First-principles data

According to HSE06, a neutral Zr-on-Al antisite defect in Zr5AlSb3 (space group P63/mcm) (36-atom cell) has a DOS within ~0.4 eV of E_F of 0.436 states/eV per atom.

According to r²SCAN, a neutral Te-on-Y antisite defect (5-fold site) in Y8CTe3S3 (space group R-3m) (30-atom cell) has a mean radial displacement of the defect's first coordination shell (positive outward) of 0.267 Å and a maximum host-atom displacement Δr_max of 0.525 Å.

At the GGA-PBEsol level, the Zr2NiCu (010) surface (space group P21/m) (8.3 Å film) shows a DOS within ~0.2 eV of E_F of 0.995 states/eV per atom.

At the SevenNet-0 (machine-learned potential) level, a Hg dopant on an In site (site 6 of 6) in In8P3As5 (space group Cm) (1 in 16) shows a substitution energy E_sub of 0.7 eV.

At the HSE06+D3(BJ) level, a sheet of ZrTi2SnSe8 (space group P2/m) (1 layer) shows a theoretical minimum direct energy gap of 0.835 eV.

At the GGA-PBEsol level, MoMn2B4 (space group Immm) shows a DOS within ~0.4 eV of E_F of 0.412 states/eV per atom, a spin polarisation near the Fermi level of -23.42 % and a maximum spin magnetic moment on a single atom of 1.662 Bohr magnetons.

At the GGA-PBEsol level, NiAgCu3 (space group Cm) shows a DOS within ~0.4 eV of E_F of 0.581 states/eV per atom and a maximum spin magnetic moment on a single atom of 0.000 Bohr magnetons.

According to SOGGA, Pb substituting for Ta in TaW7 (space group P4/mmm) (1 in 4) (remark: doubtful: it includes the strain energy of another functional's geometry) has a substitution energy E_sub of 3.7 eV.